DFT results

tetragonal Cu2FeNi (I-4m2) | r2SCAN meta-GGA | formation energy 0.06 eV/atom
LiGaSSe (R3m) | r2SCAN+D3(BJ) | formation energy -0.75 eV/atom
tetragonal AlCaIr2Zr (I-4m2) | r2SCAN+D3(BJ) | formation energy -0.79 eV/atom
Ti4NbCo3 (P4/mmm) | r2SCAN+rVV10 (remark: doubtful: the cells may be in different spin or electronic states, so their differences needn't come from the stated change) | formation energy -0.30 eV/atom
MgZn2WP4 (I-42m) | DFT (PBEsol) | formation energy -0.06 eV/atom
orthorhombic AuKS (Cmcm) | r2SCAN meta-GGA | formation energy -0.88 eV/atom
tetragonal AuNa5O2Te (P4/mmm) | r2SCAN meta-GGA | formation energy -1.22 eV/atom
cubic Co3Mn (Pm-3m) | DFT (PBEsol) | formation energy 0.01 eV/atom
orthorhombic AgV3 (Cmmm) | MS-B86bl | formation energy 0.11 eV/atom
NaCd2InS4 (I-42m) | DFT (PBEsol) | formation energy -0.75 eV/atom
rhombohedral N2Y3 (R-3m) | r2SCAN+D3(BJ) | formation energy -1.58 eV/atom
CuAl3Ga2O8 (Imm2) | PBEsol+D3(BJ) | formation energy -2.36 eV/atom
monoclinic ordered Al0.25In0.25Ga0.5P0.75As0.25 (Cm) | MACE-MPA-0 (machine-learned potential) | formation energy -0.40 eV/atom
rhombohedral BaHfP2 (R-3m) | vdW-DF-C09 | formation energy -1.25 eV/atom
tetragonal KNaS (P4/nmm) | HSE06 hybrid DFT | formation energy -1.13 eV/atom
MgAu2Al (P4/mmm) | DFT (PBEsol) | formation energy -0.50 eV/atom